Calculated properties

## orthorhombic Ta2WMoP4 (space group Pmm2)
r²SCAN+rVV10 results
remark: doubtful: it includes the strain energy of another functional's geometry
formation energy: -0.79 eV/atom

## tetragonal AgCr2BiBr8 (space group I422)
PBEsol results
remark: not the ground state
formation energy: -0.61 eV/atom

## monoclinic C4BiSbO6 (space group Cm)
r²SCAN+D4 results
remark: doubtful: it includes the strain energy of another functional's geometry
formation energy: -0.93 eV/atom

## tetragonal IrNiSn4 (space group P4/mmm)
LDA results
formation energy: -0.18 eV/atom

## hexagonal WTaRh6 (space group P-6m2)
r2SCAN results
formation energy: -0.46 eV/atom

## MgNi3Ag2 (space group P-3m1)
PET-OMat-S (machine-learned potential) results
formation energy: 0.11 eV/atom

## tetragonal ordered Hf0.75Ti0.25N (space group P4/mmm)
HSE06 results
formation energy: -1.75 eV/atom

## CsLuO2 (space group P63/mmc)
r²SCAN+D3(BJ)-ATM results
formation energy: -2.92 eV/atom

## tetragonal HfSc3Ga4Sb4 (space group I4mm)
LDA results
remark: doubtful: it includes the strain energy of another functional's geometry
formation energy: -0.52 eV/atom

## Pd3PtNi4Ge2Si2 (space group I4mm)
MACE-MPA-0 (machine-learned potential) results
formation energy: -0.53 eV/atom

## tetragonal BaTiO3 (space group P4mm)
RPA@r²SCAN results
formation energy: -3.36 eV/atom
experiment: formation enthalpy = -1659.8 kJ/mol (298 K)

## hexagonal LiCdAs (space group P63mc)
PBEsol results
formation energy: -0.41 eV/atom